DFT results

an O vacancy with added H near the interface of amorphous HfO2 on amorphous SiO2, 0.8 Å into the amorphous SiO2 from interface 1
functional: HISS
remark: one site in one model; a metastable level in HSE06; the same calculation in HSE06 missed its lab check
transition level above valence band of amorphous HfO2 (+1/0): 5.21 eV

near-interfacial V_O defect with one H atom added, a-HfO2 on a-Al2O3, 0.1 Å into the amorphous Al2O3 from interface 1
functional: HISS
remark: one site in one model; a metastable level in HSE06; the passivant doesn't stay bonded at the defect; the same calculation in HSE06 missed its lab check
transition level above valence band of amorphous HfO2 (+2/+1): 2.55 eV